Calculated properties

LDA run on polar orthorhombic (Pca2_1) HfO2, Sr on 3.12% of cation sites, compensating O vacancies on 1.56% of O sites, uncompensated O vacancies on 3.12% of O sites, σ = 0, Hf31SrO61 SQS (one configuration), monodomain, direction 1 = longest axis, direction 3 = +P defined from the fluorite structure (remark: not checked against measurements) finished: stiffness coefficient C11 = 390 GPa, stiffness coefficient C22 = 375 GPa, stiffness coefficient C33 = 363 GPa, stiffness coefficient C23 = 130 GPa, stiffness coefficient C13 = 130 GPa, stiffness coefficient C12 = 160 GPa
r²SCAN run on Ge/Sn co-substituted Pca2₁ ZrO2 (Ge on 6.25% of cation sites, Sn on 6.25% of cation sites), σ = 0, Zr28Ge2Sn2O64 SQS (one configuration), monodomain, direction 1 = longest axis, direction 3 = +P defined from the fluorite structure (remark: not checked against measurements; the polar phase is strongly distorted) finished: stiffness coefficient C11 = 220 GPa, stiffness coefficient C22 = 361 GPa, stiffness coefficient C33 = 362 GPa, stiffness coefficient C23 = 127 GPa, stiffness coefficient C13 = 56 GPa, stiffness coefficient C12 = 93 GPa
HSE06 run on polar orthorhombic (Pca21) ZrO2 with Ho on 18.8% of the cation sites and compensating vacancies on 4.69% of the O sites, σ = 0, Zr26Ho6O61 SQS (one configuration), monodomain, direction 1 = longest axis, direction 3 = +P defined from the fluorite structure (remark: not checked against measurements; the polar phase is strongly distorted; a more distorted form of the stress-free polar phase is lower) finished: stiffness coefficient C11 = 298 GPa, stiffness coefficient C22 = 377 GPa, stiffness coefficient C33 = 381 GPa, stiffness coefficient C23 = 126 GPa, stiffness coefficient C13 = 92 GPa, stiffness coefficient C12 = 117 GPa
LDA run on polar orthorhombic (Pca21) Hf0.5Zr0.5O2 with La on 6.25% of the cation sites and Cl on 3.12% of the anion sites, σ = 0, Hf15Zr15La2O62Cl2 SQS (one configuration), monodomain, direction 1 = longest axis, direction 3 = +P defined from the fluorite structure (remark: not checked against measurements) finished: stiffness coefficient C11 = 375 GPa, stiffness coefficient C22 = 356 GPa, stiffness coefficient C33 = 341 GPa, stiffness coefficient C23 = 124 GPa, stiffness coefficient C13 = 115 GPa, stiffness coefficient C12 = 159 GPa
r2SCAN+rVV10 run on polar orthorhombic (Pca21) Hf0.75Zr0.25O2 with Ca on 3.12% of the cation sites and compensating vacancies on 1.56% of the O sites, σ = 0, Hf23Zr8CaO63 SQS (one configuration), monodomain, direction 1 = longest axis, direction 3 = +P defined from the fluorite structure (remark: not checked against measurements) finished: stiffness coefficient C11 = 387 GPa, stiffness coefficient C22 = 394 GPa, stiffness coefficient C33 = 389 GPa, stiffness coefficient C23 = 129 GPa, stiffness coefficient C13 = 119 GPa, stiffness coefficient C12 = 153 GPa
HSE06 run on polar orthorhombic (Pca21) HfO2 with Y on 6.25% of the cation sites and W on 3.12% of the cation sites, stress-free, one quasi-random Hf29Y2WO64 cell, single domain, axis 1 the long one and 3 along the polarization as counted from fluorite (remark: not checked against measurements) finished: stiffness coefficient C11 = 346 GPa, stiffness coefficient C22 = 403 GPa, stiffness coefficient C33 = 399 GPa, stiffness coefficient C23 = 128 GPa, stiffness coefficient C13 = 99 GPa, stiffness coefficient C12 = 130 GPa
PBEsol run on wurtzite GaN co-doped with Sr (25% of cation sites) and Ti (25% of cation sites), fully relaxed, single Ga24Sr12Ti12N48 SQS, single domain (remark: not checked against measurements) finished: stiffness coefficient C11 = 201 GPa, stiffness coefficient C12 = 113 GPa, stiffness coefficient C13 = 95 GPa, stiffness coefficient C33 = 187 GPa, stiffness coefficient C44 = 54 GPa
r2SCAN+rVV10 run on polar orthorhombic (Pca21) Hf0.5Zr0.5O2 with La on 6.25% of the cation sites and H on 3.12% of the anion sites, σ = 0, Hf15Zr15La2O62H2 SQS (one configuration), monodomain, direction 1 = longest axis, direction 3 = +P defined from the fluorite structure (remark: not checked against measurements) finished: stiffness coefficient C11 = 361 GPa, stiffness coefficient C22 = 373 GPa, stiffness coefficient C33 = 363 GPa, stiffness coefficient C23 = 126 GPa, stiffness coefficient C13 = 109 GPa, stiffness coefficient C12 = 144 GPa